When S_O in InGaZnO4 (P2/m) (cations ordered, O site, first shell of 2 Ga + 2 Zn with mean distance 2.03 Å, m_tot = 0 μB at q = +2 and 1 μB at q = +1, metastable (not lowest-energy) state at q = +2) is calculated with HSE06 (remark: one charge is never the lowest (negative U); a lower electronic state was found; from an extrapolated curve; such values missed their lab check), the relaxation energy (charge +1, from the geometry of charge +2) is 3.13 eV. When the band of the Si-N stretch of NH bonded to Hf and Si (mixed with the motion of the slab's own bonds; one mode per cell) at the reacting site after the step N-H* + Hf(NMe2)4 → N-Hf(NMe2)3* + HNMe2 on β-Si3N4(0001) surface terminated with 6.0 NH2 and 6.0 NH per nm² (in-plane cell area of 1.5 nm²) is calculated with rev-vdW-DF2 (remark: such values missed their lab check in r2SCAN+rVV10; the product may have lower forms), the harmonic wavenumber is 865 cm-1. We ran HSE06 on r²SCAN geometries on a Zn atom (bonded to 3 O; to 4 O without the defect; 2.28 Å from the defect) at an O vacancy holding one H (charge -1; as H on metal; the missing O was bonded to 1 In and 3 Zn; nearest metals In at 1.9 Å, Zn at 1.9 Å, Zn at 2.3 Å, Zn at 2.4 Å and Zn at 3.6 Å) in amorphous indium-zinc oxide (1:2 In:Zn) (remark: such values missed their lab check; a learned potential made the glass; it may ionize in a larger cell; metals trap two of the electrons, and in HSE06 such forms are almost never as stable as charge +1) and found that its quadrupole coupling C_Q of ⁶⁷Zn is 21.5 MHz. We ran CCSD(T)//ωB97X-D3(BJ) on the gas-phase dissociative ionization e⁻ + Ga(OEt) → Ga + OEt⁺ (rearranged) + 2 e⁻ (remark: not checked against measurements) and found that its thermochemical threshold energy at 0 K is 10.45 eV.